Calculated properties

[optB88-vdW on rev-vdW-DF2 geometries] clean Ir(111), ordered monolayer of the phosphonic acid C11H25O4P (R-PO(OH)2 → RPO3H* + ½ H2, R = 11-hydroxyundecyl), Γ = 3.93 molecules nm⁻², 1/cell (remark: not checked against measurements; a thicker slab probably binds a little more strongly): energy change per molecule on reaction of the gas with the uncoated surface (negative if energy is released) = -2.72 eV
[r2SCAN+rVV10//rev-vdW-DF2] reaction Al(CH3)2(Cp)* → Al(CH3)2* + (Cp)* on Al-terminated Ni2Al3(10-11) (remark: this method puts whole depositions too far uphill; an adsorbate's ring lies on the surface, and has nearly left its metal): ΔrE for separately adsorbed species = -0.55 eV
[optB88-vdW//rev-vdW-DF2] Ru(CO)4 on Al/Ru-terminated RuAl(110) (remark: the same calculation in rev-vdW-DF2 missed its lab check; a bond is so stretched that an adsorbate may be little more than its pieces; a ligand is bound by another atom than usual): ΔE_ads (negative for stable adsorption) = -4.97 eV, formation energy referenced to solid Ru and gas-phase CH4, H2O and H2 = 3.60 eV
[HSE06] a Si vacancy near the interface of Si3N4 on Si(111), 7.0 Å into the Si from interface 1, at a site bonded to 4 Si (remark: one site in one model): net magnetic moment (spin only) in charge state +1 = 1 μ_B, minimum silicon–silicon separation across the vacancy in the +1 charge state = 3.09 Å, largest atomic Hirshfeld spin population, on Si, charge state +1 = 0.38 μ_B
[HSE06] α-aluminum oxide, nitrogen atom occupying an oxygen lattice site (N_O), total magnetization (μB): 1 for q = +4, 0 for q = +3 (remark: it has rearranged away from the named sites; the same atoms are lower as another defect; an unsure charge correction; from an extrapolated curve; such barriers missed their lab check, and real ones can be far lower): Marcus-theory energy barrier to hole capture, initial charge +3 = 0.34 eV
[r2SCAN] amorphous In-Ga-O with In:Ga = 1:1, O atom (bonded to 3 In and 1 Ga at 1.85 to 2.49 Å), pristine structure from quench run 5 (remark: such values missed their lab check; a learned potential made the glass): nuclear quadrupole coupling constant C_Q of ¹⁷O = 3.75 MHz, quadrupolar asymmetry parameter ηQ = 0.47
[HISS] α-quartz silica, defect pair of an aluminum atom occupying a silicon lattice site and a germanium atom occupying a silicon lattice site (Al_Si–Ge_Si), total magnetization (μB): 1 for q = 0, 0 for q = -1: configuration-coordinate difference ΔQ between the q = 0 and q = -1 equilibrium geometries = 2.43 amu^½ Å, maximum ionic displacement between the 0 and -1 charge states = 0.18 Å
[rev-vdW-DF2] *CH2CC → *CH2 + *C2 on the Al-terminated (100) facet of NiAl (remark: not checked against measurements): ΔrE for separately adsorbed species = 0.10 eV
[rev-vdW-DF2//r2SCAN+rVV10] Si(100)-(2×1), with one Cl on each dimer atom, etch step (*Si)SiCl3 + Br(g) → *Si• + SiBrCl3(g) (Br• breaking the last Si-Si back bond; once the site has reacted with 2 Cl2), 1.18 nm² cell (remark: r2SCAN+rVV10 missed its lab check on barriers; a lower path may exist; includes the strain of a crowded layer; its electronic state is in doubt; semilocal DFT tends to lower or remove radicals' barriers): energy barrier of the back reaction from the adsorbed products = 4.04 eV
[RPBE at r2SCAN's lattice] tetragonal tin monoxide, hydrogen in an interstitial position (H_i), charge +1, C1 but nearly Cs symmetry, local vibrational mode: the 3rd highest of 3, a bend or wag of H across its bond to O (remark: the structure may be metastable in r2SCAN): harmonic vibrational wavenumber = 763 cm-1
[HSE06 on r2SCAN geometries] non-crystalline In–Ga–Zn oxide with [In]:[Ga]:[Zn] = 1:3:6, Ga atom (bonded to 4 O; 3.08 Å from the defect) at an O vacancy with one H 2.3 Å away (charge -1; as H on metal; the missing O was bonded to 1 Ga and 3 Zn; the metals nearest to the vacant site are Ga at 1.5 Å, Zn at 1.7 Å, Zn at 1.7 Å, Zn at 2.6 Å and In at 3.4 Å) (remark: such values missed their lab check; a learned potential made the glass; metals trap two of the electrons, and in HSE06 such forms are almost never as stable as charge +1): NQCC C_Q for Ga-71 = -17.1 MHz
[ωB97X-D3(BJ)] abstraction reaction Ga(C2H5)3 + Cl → Ga(CH3CH)(C2H5)2 + HCl in the gas phase: entropy of activation at 298 K with respect to the free reactants (doublet channel, 1 bar standard state) = -113.3 J/(mol K), vibrational zero-point component of Δ‡H on the doublet PES referenced to the separated reactants = -13.8 kJ/mol
[ωB97X-D3(BJ)] gas-phase ligand exchange Ir(EtCp)(CO)2 + Al(CH3)3 → Ir(CH3)(CO)2 + Al(EtCp)(CH3)2: TS entropy at 298 K and 1 bar relative to separated reactants (singlet pathway, step 1 of 2) = -203.1 J/(mol K), zero-point part of the activation enthalpy with respect to the separated reactants in step 1 of the 2-step singlet mechanism = 4.0 kJ/mol
[HSE06 on r2SCAN geometries] amorphous In-Ga-O with In:Ga = 3:1, O atom (bonded to 2 In and 1 Ga at 1.85 to 2.07 Å), pristine structure from quench run 8 (remark: such values missed their lab check; a learned potential made the glass): nuclear quadrupole coupling constant C_Q of ¹⁷O = 4.46 MHz
[PBEsol ΔSCF on r2SCAN+rVV10 geometries] amorphous HfO2 surface at a coverage of 6.7 OH per nm², surface O atom (bonded to 2 H and Hf; donating an H bond to O; 3.0 Å below the adsorbate-free surface's top heavy atom) beside reacted SiBr4 (split into Br3Si (on O) and Br (on Hf)), at a coverage of 0.84/nm² (remark: its lab check passed, but had no case like this; one small patch, and a learned potential made the glass; other products may be lower): O 1s binding energy (referenced to the vacuum level of the adsorbate-free surface, calibrated to one measured line) = 537.24 eV, oxygen 1s core-electron binding energy shift (ΔCEBE) from the same level in the substrate = 2.73 eV
[PW6B95-D3(BJ)//ωB97X-D3(BJ)] gas-phase ligand exchange (hfac)Ir(CO)2 + HCl → IrCl(CO)2 + hfacH, Hhfac: hexafluoroacetylacetone (enol), hfac: hexafluoroacetylacetonate (remark: the same calculation in ωB97M-V missed its lab check on transition metals' reaction enthalpies): reaction enthalpy ΔHr (298 K) = 85.1 kJ/mol